Calculated properties

* As-for-Ga substitution near the interface of Al2O3 with As-terminated GaAs(001), 2.5 Å into GaAs from interface 2, lower As-terminated (001) GaAs against Al2O3, site bonded to 4 As: r2SCAN meta-GGA (remark: one site in one model; one charge is only metastable; the same calculation in HSE06 missed its lab check) +2/+1 CTL relative to the GaAs VBM -0.13 eV, +2/0 CTL relative to the GaAs VBM -0.10 eV, +1/0 CTL relative to the GaAs VBM -0.07 eV